Computed values

Q: What does Boltzmann equation in r2SCAN+rVV10, with V's mass set to 24.3 give for Mg1 S2 V1 [No. 166] (temperature: 300, mass of: V, mass: 24.3) (remark: without scattering by spins)?
A: The lattice thermal conductivity along b at 300 K by the Boltzmann equation in r2SCAN, with one element's mass changed is 19.63 W/(m K) and the lattice thermal conductivity along c at 300 K by the Boltzmann equation in r2SCAN, with one element's mass changed is 18.14 W/(m K).

Q: What does Boltzmann equation in r2SCAN, with Cs's mass set to 60 give for CsIrTaO6 [Imma] (temperature: 300, mass of: Cs, mass: 60.0) (remark: without scattering by spins)?
A: The lattice thermal conductivity along b at 300 K by the Boltzmann equation in r2SCAN, with one element's mass changed is 4.41 W/(m K) and the lattice thermal conductivity along c at 300 K by the Boltzmann equation in r2SCAN, with one element's mass changed is 4.54 W/(m K).